DFT results

* TiZrHf<sub>2</sub>O<sub>8</sub> (Pm), +3% uniaxial strain along [001]: DFT (r2SCAN) CBM effective mass 1.50 m_e